First-principles data

- Al3GaAs4 (010) in Cm, d_slab = 8.0 Å: LDA surface formation energy 0.8 J/m^2
- nickel trialuminide (010) in P2_1/m, d_slab = 4.3 Å: GGA-PBE (remark: doubtful: it includes the strain energy of another functional's geometry) surface formation energy 1.4 J/m^2
- Pb4AuCo (100) in I422, d_slab = 13.8 Å: SevenNet-l3i5 (machine-learned potential) surface formation energy 0.1 J/m^2
- ZnMgO2 (11-20) in R3m, d_slab = 8.0 Å: AM05 (remark: doubtful: it includes the strain energy of another functional's geometry) surface formation energy 1.4 J/m^2
- NbTaAsP (010) in Imm2, d_slab = 5.1 Å: MACE-MPA-0 (machine-learned potential) surface formation energy 2.2 J/m^2
- scheelite hafnium germanate (001), d_slab = 10.6 Å: GGA-PBE surface formation energy 0.9 J/m^2
- CuPt-ordered InGaP2 in R3m, (11-20) surface, 8.1 Å film: LDA (remark: doubtful: it includes the strain energy of another functional's geometry) surface formation energy 0.8 J/m^2
- WHf (100) in Cmmm, d_slab = 6.7 Å: MACE-MPA-0 (machine-learned potential) surface formation energy 2.1 J/m^2
- Al4InP3As2 (11-20) in R3m, d_slab = 6.0 Å: GGA-PBE surface formation energy 0.8 J/m^2
- zinc-blende gallium arsenide (110) in F-43m, d_slab = 4.1 Å: LDA surface formation energy 0.7 J/m^2; vs experiment: surface energy 0.86 J/m² (zinc-blende, (110) face)
- IrCoSi2 in P21, (001) surface, 9.2 Å film: MACE-MPA-0+D3(BJ) (machine-learned potential) surface formation energy 2.6 J/m^2
- monoclinic zirconia (010), d_slab = 5.2 Å: rigid-ion Morse (force field) surface formation energy 3.8 J/m^2; vs experiment: ZrO2 (monoclinic, P21/c): mean surface energy 2.9 J/m² (surface enthalpy, hydrated surface, averaged over facets, calorimetry on nanoparticles)
- Sc2CSe (11-20) in R-3m, d_slab = 7.0 Å: revPBE (remark: doubtful: it includes the strain energy of another functional's geometry) surface formation energy 1.3 J/m^2
- C16 FeZr2 (101), d_slab = 8.3 Å: LDA (remark: doubtful: it includes the strain energy of another functional's geometry) surface formation energy 2.1 J/m^2
- HfSnO4 in Pnc2, (010) surface, 4.9 Å film: vdW-DF-C09 (remark: doubtful: it includes the strain energy of another functional's geometry) surface formation energy 2.2 J/m^2
- orthorhombic tridymite (silica) in C222_1, (110) facet, d_slab = 4.4 Å: GGA-PBE surface formation energy 0.5 J/m^2; vs experiment: SiO2 (amorphous): mean surface energy 0.26 J/m² (siloxane (Si-O-Si) surface)
- chalcopyrite zinc tin arsenide (110) in I-42d, d_slab = 4.1 Å: optB88-vdW surface formation energy 0.6 J/m^2
- tin dioxide (10-10) in P3_121, d_slab = 7.6 Å: SevenNet-l3i5 (machine-learned potential) surface formation energy 0.7 J/m^2
- herzenbergite (tin monosulfide), (010) facet, d_slab = 4.0 Å: revPBE (remark: doubtful: it includes the strain energy of another functional's geometry) surface formation energy 0.1 J/m^2
- Al2MgSi2 (11-20) in P-3m1, d_slab = 6.1 Å: PET-OMat-S (machine-learned potential) surface formation energy 0.9 J/m^2
- Au3In in I4/mmm, (100) surface, 8.3 Å film: revPBE (remark: doubtful: it includes the strain energy of another functional's geometry) surface formation energy 0.5 J/m^2
- NiTiGe2 (100) in Pmn2_1, d_slab = 7.8 Å: GGA-PBE (remark: doubtful: it includes the strain energy of another functional's geometry) surface formation energy 1.0 J/m^2
- yttrium nitride (001) in Fm-3m, d_slab = 7.2 Å: SevenNet-0 (machine-learned potential) surface formation energy 0.9 J/m^2
- perovskite calcium titanate (100) in Pnma, d_slab = 10.9 Å: rigid-ion Morse (force field) surface formation energy 1.7 J/m^2
- LuNi2B2C in I4/mmm, (100) surface, 3.4 Å film: r²SCAN (remark: doubtful: it includes the strain energy of another functional's geometry) surface formation energy 2.4 J/m^2
- Sr2HfO4 in Pbam, (010) surface, 5.2 Å film: GGA-PBE surface formation energy 1.1 J/m^2
- Al2AsSb (11-20) in R3m, d_slab = 10.6 Å: GGA-PBEsol (remark: doubtful: it includes the strain energy of another functional's geometry) surface formation energy 0.7 J/m^2
- body-centered cubic niobium (110), d_slab = 4.6 Å: GGA-PBEsol surface formation energy 2.4 J/m^2; vs experiment: Nb (Im-3m): mean surface energy 2.1 J/m² (high temperature, printed temperature unit doubtful)
- TiMoN2 in P-3m1, (10-10) surface, 7.4 Å film: AM05 (remark: doubtful: it includes the strain energy of another functional's geometry) surface formation energy 2.4 J/m^2
- YInTeSe in R3m, (11-20) surface, 4.2 Å film: GGA-PBEsol surface formation energy 0.4 J/m^2
- In2CS (11-20) in R3m, d_slab = 7.6 Å: PET-OMAD-S (machine-learned potential) surface formation energy 0.8 J/m^2
- Zr3Hf3SiC2N3 (010) in Cm, d_slab = 15.0 Å: PET-OMAD-S (machine-learned potential) surface formation energy 3.2 J/m^2